{"compound": "ZrSiO4", "space_group": "I41/amd", "method": "optB88-vdW", "formation energy per atom [eV/atom]": -3.39, "expt.": "formation enthalpy -2034.2 kJ/mol (zircon, 298 K)"}
{"compound": "hcp Mg", "space_group": "P63/mmc", "method": "PET-MAD, harmonic, on a structure that the potential relaxed and DFT didn't", "remark": "the same as without the splitting, since it has no polar mode", "maximum phonon frequency at Γ with the non-analytical term correction [cm-1]": 257}
{"compound": "rhombohedral B4C", "space_group": "R-3m", "method": "r²SCAN+rVV10", "static dielectric constant κ": 8.8, "expt.": "static permittivity 10 (rhombohedral)"}
{"compound": "B1 potassium bromide", "method": "HSE06+D3", "static dielectric constant κ": 4.6, "expt.": "static permittivity 4.9 (B1, at 100 Hz to 10 GHz)"}